DFT results

PBEsol predicts that ZrTi3B2 (P-1) has a cell volume per atom of 13.6 Å³/atom.

r2SCAN+rVV10 predicts that RuNi7Ge4 (P-3m1) has a theoretical band gap of 0.00 eV.

PET-OMat-S (machine-learned potential) predicts that AgAuNiSb (P3m1) (remark: doubtful: the cell is unstable against strain in DFT) has an elastic stiffness coefficient c$_{11}$ of 83.93 GPa, an elastic stiffness coefficient c$_{12}$ of 84.60 GPa, an elastic stiffness coefficient c$_{13}$ of 71.05 GPa, an elastic stiffness coefficient c$_{33}$ of 82.41 GPa and an elastic stiffness coefficient c$_{44}$ of -88.05 GPa.

r2SCAN+rVV10 predicts that SnPb$_{4}$Se$_{3}$Te$_{2}$ (R$\bar{3}$m) has a cell volume per atom of 30.5 Å³/atom.

HSE06 predicts that ZnAuPtPd$_{2}$ (Cmcm) has a cell volume per atom of 15.1 Å³/atom.

PBEsol gives Ga3BNAs3 (Cm) a cell volume per atom of 17.5 Å³/atom.

r2SCAN+SOC predicts that InZn$_{2}$Sb$_{2}$ (I4/mmm) has an average DOS within approximately ±0.2 eV of the Fermi level of 0.310 states/eV per atom and a ΔE relative to P$\bar{3}$m1 of 71.67 meV per atom.

HSE06 predicts that Hg$_{2}$SnPb$_{3}$Te$_{6}$ (P3m1) has an average DOS within approximately ±0.4 eV of the Fermi level of 0.197 states/eV per atom.

AM05+U predicts that cubic PbVO3 (Pm-3m) has an average DOS within approximately ±0.2 eV of the Fermi level of 0.315 states/eV per atom, a degree of spin polarisation around E$_{F}$ of 100 % and a highest spin moment of any atom of 1.188 μ_B.

AM05 gives lanthanum monosilicate (La$_{2}$SiO$_{5}$) (C2/c) a reciprocal of the direction-averaged inverse hole effective mass of 2.201 m_0.

BLYP gives rock-salt TaC (Fm-3m) (+1.6% uniaxial strain along [110], other dimensions held) an average DOS within approximately ±0.2 eV of the Fermi level of 0.341 states/eV per atom, a mean carrier speed at the Fermi energy of 8.916 10⁵ m/s, a strain energy of 4.972 meV per atom and a longitudinal stress in uniaxial tension (+) or compression (−) of 8.579 GPa.

r2SCAN+rVV10 predicts that GaPdF$_{6}$ (C2/m) (remark: doubtful: the average over energy may be far from the value at the Fermi level itself, and can even change the other way) has an average DOS within approximately ±0.2 eV of the Fermi level of 0.659 states/eV per atom.